{"compound": "an isolated pair of neutral Br and Lu atoms", "system": "lowest electronic state found, head-on collision, by centre-of-mass energy", "method": "scalar-relativistic CCSD(T)", "remark": "not checked against measurements; less sure, as one determinant describes the pair poorly", "closest-approach distance at 100 eV [Å]": 1.162}
{"compound": "isolated Rb⁰–Hf⁰ atom pair", "system": "lowest electronic state found, head-on collision, by centre-of-mass energy", "method": "scalar-relativistic PBE0", "remark": "not checked against measurements; lacks spin-orbit coupling, which matters here", "closest-approach distance at 1 eV [Å]": 2.457, "closest-approach distance at 3 eV [Å]": 2.148, "closest-approach distance at 10 eV [Å]": 1.808, "closest-approach distance at 30 eV [Å]": 1.509, "closest-approach distance at 100 eV [Å]": 1.192}